Calculated properties

At the DFT (PBEsol) level, Sn$_{2}$S$_{3}$Se (Imm2) (under biaxial strain of +1.5% in the (001) plane, other dimensions fixed) shows a strain-induced change in total energy of 2.512 meV atom⁻¹ and an avg. in-plane stress (+ = tension) of 1.302 GPa.